Computed values

Mn<sub>4</sub>BiSb<sub>3</sub> in Pmm2 / r²SCAN / net spin moment 1.89 μ_B/atom
Ba<sub>2</sub>Mn<sub>2</sub>NpN<sub>6</sub> in R-3m / r²SCAN / net spin moment 0.00 μ_B/atom
Ti4AgIn5 in P4/mmm / r²SCAN / net spin moment 0.00 μ_B/atom
Na<sub>4</sub>CrV<sub>3</sub>O<sub>8</sub> in C2/m / r2SCAN+U / net spin moment 0.06 μ_B/atom
ThPu<sub>2</sub>F<sub>11</sub> in Ibam / r2SCAN+U / net spin moment 0.64 μ_B/atom
K<sub>4</sub>Np<sub>3</sub>PuSe<sub>8</sub> in R-3m / r2SCAN+rVV10 / net spin moment 1.06 μ_B/atom
Na<sub>3</sub>CeZr<sub>2</sub>S<sub>6</sub> in C2/m / r²SCAN / net spin moment 0.00 μ_B/atom
RbHgCrF6 in P312 / r2SCAN+U / net spin moment 0.00 μ_B/atom
YSc<sub>4</sub>Zr in Amm2 / r²SCAN / net spin moment 0.00 μ_B/atom
CrAl6 in Cmcm / r²SCAN / net spin moment 0.00 μ_B/atom
K<sub>6</sub>Fe<sub>3</sub>Br<sub>14</sub> in P1 / r2SCAN+U+rVV10 / net spin moment 0.26 μ_B/atom
Cr3N2 in R-3c / r²SCAN / net spin moment 0.42 μ_B/atom